Calculated properties

tetragonal ordered Cd₀.₆Zn₀.₄Se₀.₂Te₀.₈ in No. 119
functional: CAM-B3LYP
calculated bandgap: 3.9 eV